| Compound | Symmetry | Method | Remark | Energy relative to the composition-weighted average of BaSiF6 and BaSiCl6 in their Fm-3m forms [meV atom⁻¹] |
|---|---|---|---|---|
| BaSiCl5F | No. 107 | AM05 | doubtful: the cell and its end members may not have kept one structure | -12.15 |